We ran r2SCAN meta-GGA on Zn3CdMgSe5 [Imm2, orthorhombic] and found that its me* is 0.14 mₑ. We ran DFT (PBEsol) on ordered Ga0.5Al0.5P [Pmm2, orthorhombic] and found that its V/N is 20 Å³ per atom. We ran DFT-LDA on NaCaP [F-43m] (remark: without LO-TO splitting) and found that its ω_max(Γ) is 244 cm⁻¹. We ran SevenNet-l3i5 (machine-learned potential) on V2GaInO8 [C2/m, monoclinic] and found that its K0 is 81 GPa. When SbSeS [Cm, monoclinic] is calculated with rev-vdW-DF2, the E_f is -0.2 eV atom⁻¹. When AuCaSrSb [F-43m, cubic] is calculated with r2SCAN meta-GGA, the crystallographic density Dx is 6.487 g/cc, the mean nearest-neighbor separation is 3.335 Å, the a-axis lattice constant is 7.703 Å and the mean distance between the antimony site and the 8 closest atoms is 3.335 Å. When Zn8S6TeSe [Pm] is calculated with Stillinger-Weber (force field), the V/N is 21 Å³ per atom. When Ga3BN3P [P3m1, trigonal] is calculated with r2SCAN meta-GGA, the lowest optical phonon frequency at Γ (imaginary shown as negative) is 102.8 cm⁻¹, the average κL at 300 K is 133.4 W m-1 K-1, the basal-plane (⊥ c) lattice thermal conductivity at T = 300 K is 152.5 W m-1 K-1, the κL,c(300 K) is 95.15 W m-1 K-1 and the average κL at 300 K (isotopically pure) is 148.1 W m-1 K-1.